Simulation summary

We ran r2SCAN + T-matrix and Boltzmann transport on an interstitial Cr atom in 4H-SiC (4H structure, +1 charge state, spin moment 1 μB, carrier scattering excluded, n_def = 1×10²⁰ cm⁻³) (remark: this method missed its lab check on dopants that give free carriers; the defect's scattering is probably a little low; leaves out scattering by the defect's spin or reorientation) and found that its phonon thermal conductivity normal to the c-axis at 300 K is 237 W m-1 K-1 and its lattice thermal conductivity along the c axis at 300 K is 200 W m-1 K-1.